Simulation summary

orthorhombic Rb<sub>2</sub>MnSe<sub>2</sub> (Ibam), potassium-for-rubidium substitution, 1 in every 12 substituted; DD-r²SCANH (remark: not the ground state); computed maximum gap around the Fermi energy 3.340 eV; computed HOMO-LUMO energy gap ΔE<sub>HL</sub> 3.340 eV; M<sub>tot</sub> per cell 30 Bohr magnetons; maximum spin magnetic moment on a single atom 4.520 Bohr magnetons
monoclinic strontium stannate (SrSnO<sub>3</sub>) (P2<sub>1</sub>/m), neutral vacant oxygen site (site 1 of 3), supercell size: 30 atoms; HSEsol; computed maximum gap around the Fermi energy 3.165 eV; computed HOMO-LUMO energy gap ΔE<sub>HL</sub> 3.165 eV; vs experiment: undoped SrSnO3 (perovskite, Pnma): optical gap 4.06 eV
monoclinic ordered Mg<sub>0.75</sub>Zn<sub>0.25</sub>O (C2/m), neutral zinc antisite on the magnesium site (site 2 of 3), supercell size: 32 atoms; PBEsol; computed maximum gap around the Fermi energy 2.142 eV; computed HOMO-LUMO energy gap ΔE<sub>HL</sub> 2.142 eV
monoclinic ordered Cd<sub>0.75</sub>Zn<sub>0.25</sub>Te (Pm), bismuth-for-cadmium substitution (site 1 of 3), 1 in every 12 substituted; HSE06; computed maximum gap around the Fermi energy 1.543 eV; computed HOMO-LUMO energy gap ΔE<sub>HL</sub> 0.000 eV
β-cristobalite SiO2 (I-42d), Ir substituting for Si, 6.25% Ir; HSE06; computed maximum gap around the Fermi energy 2.838 eV; computed HOMO-LUMO energy gap ΔE<sub>HL</sub> 2.838 eV; M<sub>tot</sub> per cell 3 Bohr magnetons; maximum spin magnetic moment on a single atom 1.502 Bohr magnetons; vs experiment: undoped SiO2 (quartz, P3121): band gap 9.0 eV (approximate)
Li₂AgInCl₆ (R3, No. 146); PBE0; computed maximum gap around the Fermi energy 4.570 eV; computed HOMO-LUMO energy gap ΔE<sub>HL</sub> 4.570 eV
cubic NaCaIrH<sub>6</sub> (F-43m), neutral hydrogen self-interstitial, supercell size: 72 atoms; r²SCANh; computed maximum gap around the Fermi energy 4.188 eV; computed HOMO-LUMO energy gap ΔE<sub>HL</sub> 0.000 eV
tetragonal Cs<sub>2</sub>PdH<sub>4</sub> (P4<sub>2</sub>/mnm), neutral vacant palladium site, supercell size: 28 atoms; PBEsol; computed maximum gap around the Fermi energy 2.085 eV; computed HOMO-LUMO energy gap ΔE<sub>HL</sub> 2.085 eV
cubic PbZn<sub>3</sub>S<sub>4</sub> (P-43m), lithium-for-zinc substitution, 1 in every 12 substituted; HSE06; computed maximum gap around the Fermi energy 1.695 eV; computed HOMO-LUMO energy gap ΔE<sub>HL</sub> 0.000 eV
rhombohedral cadmium sulfide (CdS) (R3m), neutral vacant sulfur site (site 4 of 4), supercell size: 32 atoms; r2SCAN; computed maximum gap around the Fermi energy 1.824 eV; computed HOMO-LUMO energy gap ΔE<sub>HL</sub> 1.824 eV; vs experiment: undoped CdS (P63mc): band gap 2.4 eV (bulk)
monoclinic Rb<sub>2</sub>Cd<sub>2</sub>OSe<sub>2</sub> (C2/m), neutral vacant rubidium site, supercell size: 28 atoms; PBEsol; computed maximum gap around the Fermi energy 1.483 eV; computed HOMO-LUMO energy gap ΔE<sub>HL</sub> 0.000 eV
Ga5NP2As2 (Imm2); HSE06; computed maximum gap around the Fermi energy 0.614 eV; computed HOMO-LUMO energy gap ΔE<sub>HL</sub> 0.614 eV
Mg3CdSn2O8 (Imm2), N substituting for O (next to 1 Cd, 2 Mg and 1 Sn), 1 in 16; HSE06; computed maximum gap around the Fermi energy 2.007 eV; computed HOMO-LUMO energy gap ΔE<sub>HL</sub> 2.007 eV; M<sub>tot</sub> per cell 1 Bohr magnetons; maximum spin magnetic moment on a single atom 0.733 Bohr magnetons
cubic CaMnF<sub>6</sub> (Fm-3m); evGW0@r²SCAN; computed maximum gap around the Fermi energy 7.767 eV; computed HOMO-LUMO energy gap ΔE<sub>HL</sub> 7.767 eV
monoclinic Cu<sub>2</sub>ZnSiS<sub>2</sub>Se<sub>2</sub> (C2); r2SCAN; computed maximum gap around the Fermi energy 1.280 eV; computed HOMO-LUMO energy gap ΔE<sub>HL</sub> 1.280 eV
cubic ordered Mg<sub>0.75</sub>Cd<sub>0.25</sub>S (P-43m), gallium-for-cadmium substitution, 1 in every 8 substituted; PBEsol+D3 (remark: doubtful: the moment doesn't fit the electron count, so bands are partly filled on this k-mesh); computed maximum gap around the Fermi energy 2.321 eV; computed HOMO-LUMO energy gap ΔE<sub>HL</sub> 0.000 eV